tetragonal CrCo₂Ni₉ (P4/mmm, tetragonal) was studied in r²SCAN, where its nearest-neighbour bond length d(Co–Ni) equals 2.46 Å, its nearest-neighbour bond length d(Cr–Ni) equals 2.47 Å and its Ni–Ni nearest-neighbor distance equals 2.47 Å.
tetragonal Np₂O₂BrCl (P4mm, tetragonal) was studied in r2SCAN+U, where its enthalpy of formation equals -3.06 eV per atom.
Within r2SCAN shifted to the HSE06 gap+SOC, Sr2ScO3I (P4/nmm) is found to have a refractive index in the long-wavelength limit of 1.96, an electronic part of the relative permittivity (εel) of 3.86, a refractive index at a wavelength of 589 nm of 2.01, a long-wavelength birefringence of 0.024, a birefringence (λ = 589 nm) of 0.027 and an Abbe number Vd of 31.
Within r2SCAN+rVV10, orthorhombic Bi₃InSe₆ (Cmc2₁, orthorhombic) is found to have a nearest-neighbour bond length d(In–Se) of 2.55 Å and a nearest-neighbour bond length d(Bi–Se) of 2.88 Å.
FeCoRhGa (F-43m) was studied in r²SCAN, where its ⟨V_Bader⟩(Fe) equals 10.4 Å3, its ⟨V_Bader⟩(Co) equals 11.8 Å3, its ⟨V_Bader⟩(Rh) equals 16.7 Å3 and its ⟨V_Bader⟩(Ga) equals 11.5 Å3.
Within r²SCAN, orthorhombic FeNi₅ (Cmmm, orthorhombic) is found to have a ⟨V_Bader⟩(Fe) of 10.0 Å3 and a ⟨V_Bader⟩(Ni) of 10.9 Å3.
Within r2SCAN+U, orthorhombic Ca₅Cr₃O₁₂ (Pnma, orthorhombic) is found to have a volume magnetization μ0M of 0.17 T and a spin polarization P at the Fermi energy of 100 %.
Sr2Pt5Ge4 (Fmmm) was studied in r²SCAN, where its CIELAB lightness L* equals 75, its redness (a*) equals 1, its b* equals 7 and its CIELAB chroma C* equals 7.
Within r²SCAN, hexagonal ScMn₆GaGe₅ (P6̄m2, hexagonal) is found to have a nearest-neighbour bond length d(Mn–Ge) of 2.50 Å, a nearest-neighbour bond length d(Mn–Ga) of 2.54 Å, a Ge–Ge nearest-neighbor distance of 2.65 Å and a nearest-neighbour bond length d(Sc–Ge) of 2.76 Å.
Within r2SCAN+U, monoclinic SrCrP₂O₇ (P2₁/c, monoclinic) is found to have a ⟨V_Bader⟩(Sr) of 17.0 Å3, a ⟨V_Bader⟩(Cr) of 11.4 Å3, a ⟨V_Bader⟩(P) of 2.8 Å3 and a ⟨V_Bader⟩(O) of 15.3 Å3.
Within r²SCAN, monoclinic Ba₄LuPt₃O₁₂ (C2/m, monoclinic) is found to have a Ba 5p orbital occupancy per atom of 5.9, a barium 5p band centre (filled states only, Fermi level at zero) of -11.52 eV, a Lu 5d orbital occupancy per atom of 1.4, a lutetium 5d band centre (filled states only, Fermi level at zero) of -3.29 eV, a Lu 4f orbital occupancy per atom of 14 and a lutetium 4f band centre (filled states only, Fermi level at zero) of -2.20 eV.
triclinic C₁₂H₁₁Cl₂N₅O₂ (P1̄, triclinic) was studied in HSE06, where its theoretical energy gap equals 3.83 eV.
CsTlNbBr6 (C2/c) was studied in r2SCAN+rVV10, where its Br 4p orbital occupancy per atom equals 5.4 and its Br 4p-band center vs. VBM (occupied states) equals -3.14 eV.
tetragonal Ca₂Pt₄Ga₃Al (P4̄m2, tetragonal) was studied in r²SCAN, where its ⟨V_Bader⟩(Ca) equals 13.4 Å3, its ⟨V_Bader⟩(Pt) equals 26.7 Å3, its ⟨V_Bader⟩(Ga) equals 14.7 Å3 and its ⟨V_Bader⟩(Al) equals 7.2 Å3.
orthorhombic RuOCl₂ (Immm, orthorhombic) was studied in r2SCAN+rVV10, where its me* along b equals 0.16 mₑ and its electron effective mass me* along the a direction equals 11 mₑ.
monoclinic KPb₂NpBr₈ (P2/m, monoclinic) was studied in r2SCAN+U, where its average Bader charge of K equals 0.85 e, its average Bader charge of Pb equals 1.24 e, its average Bader charge of Np equals 2.01 e and its average Bader charge of Br equals -0.67 e.
tetragonal SrPdIn₂Ge (I4mm, tetragonal) was studied in r²SCAN, where its interband part of Im ε(ω) at a photon energy of 3 eV equals 12 and its interband part of Im ε(ω) at a photon energy of 5 eV equals 5.7.
Within r²SCAN, orthorhombic Hf₄TiRh₃ (Pmmm, orthorhombic) is found to have a N(EF) with SOC of 0.66 per eV per atom and a spin-orbit-corrected cohesive energy E_coh of 6.24 eV per atom.
Ba2MgPt4Zn3 (P-4m2) was studied in r²SCAN, where its enthalpy of formation equals -0.73 eV per atom.
Within r²SCAN, monoclinic Na₃LiPt₂O₆ (C2/m, monoclinic) is found to have a spin-orbit-corrected cohesive energy E_coh of 4.09 eV per atom.
Within r²SCAN, tetragonal Ag₆AuSb (P4/mmm, tetragonal) is found to have a Sb 5p orbital occupancy per atom of 3.8 and an antimony 5p band centre (filled states only, Fermi level at zero) of -3.68 eV.
C4H4CuN4O6 (Pmna) was studied in r2SCAN+rVV10, where its MFA critical temperature Tc equals 9.7 K, its paramagnetic Curie–Weiss temperature equals -9.6 K, its spin-wave bandwidth equals 5.2 meV and its fastest spin-wave speed equals 4.7 km/s.
Within r²SCAN, Bi2Te2O5(TeO3)2 (P21/c) is found to have an energy separation ΔE to the next valence band of 0.00 eV.
monoclinic FrPu₂Cl₆ (C2/m, monoclinic) was studied in r2SCAN+U, where its theoretical minimum direct energy gap equals 0.28 eV and its theoretical Eg (with SOC) equals 0.26 eV.